Task: estimate the MACE-MPA-0 (machine-learned potential) result for BiOS2Te in P4/nmm.
Answer: second-order elastic constant C44 10.91 GPa, νH 0.343, longitudinal sound velocity vl (polycrystalline) 3.465 km s⁻¹, polycrystalline shear wave velocity 1.695 km s⁻¹ and Debye temperature derived from elastic moduli 202.7 K

Q: What does MACE-MPA-0+D3(BJ) (machine-learned potential) give for Sc2InAlN4 in P4/mmm?
A: The second-order elastic constant C44 is 133.5 GPa, the νH is 0.238, the longitudinal sound velocity vl (polycrystalline) is 8.471 km s⁻¹, the polycrystalline shear wave velocity is 4.965 km s⁻¹ and the Debye temperature derived from elastic moduli is 736.9 K.